{"formula": "bare (111)-oriented copper surface", "case": "ordered monolayer of the thiol C6H5F9S (R-SH → RS* + ½ H2, R = 1H,1H,2H,2H-perfluorohexyl), packing density 3.64 molecules/nm², 2 per supercell", "xc": "r2SCAN+rVV10 on rev-vdW-DF2 geometries", "remark": "this kind of calculation missed its lab check; without the metal adatoms that real thiolates bind; such changes were mostly too negative", "change in work function after coating (Δφ) [eV]": 0.25}